Computed values

N on O's site in amorphous InGaZnO4, at an O site originally bonded to Zn at 1.97 Å, In at 2.06 Å, In at 2.20 Å, In at 2.21 Å, Fermi level at the conduction band minimum, against ½N2 and ½O2 by r2SCAN meta-GGA (remark: a learned potential made the glass; not checked against measurements, and a related check on crystals missed; one site in one model) → energy of formation for charge state -1 4.06 eV
gas-phase reaction AsH2(iBu) → AsH + isobutane by PBE0-D3(BJ) (remark: not checked against measurements; the products need a change of spin) → enthalpy of activation at 298 K (one step) 194.8 kJ/mol, ΔS‡ (298 K, 1 bar), one step -1 J/(mol K)